[optB88-vdW//rev-vdW-DF2] *Al(C2H5)Cl2 → *Al(C2H5)Cl + *Cl on NiAl(100) (Al-terminated) (remark: this method puts whole depositions too far uphill): reaction energy for separately adsorbed reactants and products = 0.05 eV
[RPBE//rev-vdW-DF2] SiH2OC(CF3)(CHC(CF3)(O))_ad → hfac_ad + SiH2_ad at the iridium (100) surface, hfac: hexafluoroacetylacetonate (remark: not checked against measurements): reaction energy for separately adsorbed reactants and products = -0.39 eV